formula	space group	case	functional	remark	result
VSn2	P6422	(11-20) surface, 11.3 Å film	PET-OMat-S (machine-learned potential)	-	γ_surf 0.62 J/m^2
VPtSe4	-	P_Se center (site 3 of 4) in a sheet, doped with 12.5% phosphorus	DFT (r2SCAN)	-	valence band maximum below the vacuum level 5.13 eV
Zr2NiGe2	C2/m	-	DFT (PBEsol)	without LO-TO splitting	top zone-centre optical mode 311 cm^-1
ZnAl2SeTe3	P1	Ga_Al center (site 2 of 2), doped with 10% gallium	hybrid DFT (HSE06)	-	length of lattice vector a 5.944 Å; unit cell dimension b 5.959 Å; cell length c 7.135 Å; ⟨dNN⟩ (dopant site, 4-fold coordination) 2.590 Å; ΔV/V (per-atom volumes) -0.036 %
zinc-blende cadmium(II) selenide	-	Ti_Cd center, 1 in every 16 substituted	GAM	-	total spin moment ms of the cell 1.927 μ_B; highest spin magnetic moment among all atomic sites 1.538 μ_B
HfTeH2 (11-20) surface	R3m	5.3 Å thick layer	hybrid DFT (HSE06)	-	valence band maximum below the vacuum level 5.32 eV
delta-Al3Ni2	P-3m1	Pb_Al center (11-fold site), 1 in every 18 substituted	hybrid DFT (HSE06)	-	average DOS within approximately ±0.4 eV of the Fermi level 0.213 states/eV per atom
Ti6C2O	P4_2/mnm	-	MACE-MPA-0 (machine-learned potential)	-	second-order elastic constant C44 109.2 GPa; Poisson's ratio from the Hill-averaged bulk and shear moduli 0.287; isotropic aggregate VP 8.539 km s⁻¹; aggregate shear-wave velocity VS 4.664 km s⁻¹; θD^el 662.6 K
B6As5Sb	Pm	neutral V_As center (site 4 of 5), 48-atom cell, μi = μi(pure element)	r²SCAN+D3(BJ)-ATM	doubtful: it includes the strain energy of another functional's geometry	defect formation enthalpy ΔHf 5.94 eV
PtSi2	Pnnm	Al_Si center, 1 in every 16 substituted	DFT-LDA	doubtful: it includes the strain energy of another functional's geometry	substitution energy 0.09 eV
titanium(II) telluride	P4/nmm	sheet, number of layers: 1	MS-B86bl	-	electron work function 3.67 eV
LaAl2Sn2	Fmmm	-	DFT (PBEsol)	-	volume per atom 24.4 Å^3/atom
TiNbSi4	C2/m	-	DFT (PBEsol)	-	average DOS within approximately ±0.4 eV of the Fermi level 0.416 states/eV per atom
Ag2HgI4	I-42m	(101) surface, 11.3 Å film	PET-MAD-S 1.6 (machine-learned potential)	-	γ_surf 0.11 J/m^2
ordered Zr0.5Ti0.5N	P4mm	Sn_Ti center (site 2 of 4), doped with 25% tin	hybrid DFT (HSE06)	-	average DOS within approximately ±0.4 eV of the Fermi level 0.314 states/eV per atom
ordered Sr0.5Ca0.5Pt3Ga2	P6/mmm	-	DFT (r2SCAN)	-	second-order elastic constant C44 63.27 GPa; mixing energy relative to SrPt3Ga2 and CaPt3Ga2 in the P6/mmm structure 1.046 meV per atom; Poisson's ratio from the Hill-averaged bulk and shear moduli 0.288; isotropic aggregate VP 4.475 km s⁻¹; aggregate shear-wave velocity VS 2.440 km s⁻¹; θD^el 308.8 K